Computed values

According to PBEsol, a (10-10) slab of MoPd2Au2 (P-3m1) (4.8 Å film) has a work function of 5.0 eV.
According to BEEF-vdW, a (110) slab of Zr5TaZn4 (P4/mmm) (7.1 Å film) has a work function of 4.2 eV.
At the rev-vdW-DF2 level, an ultrathin sheet of PdF4 (Cmce) (3 layers) shows a work function of 9.3 eV.
At the HSE06 level, a (11-20) slab of Co2NiCu3 (P3m1) (6.2 Å film) shows a work function of 4.3 eV.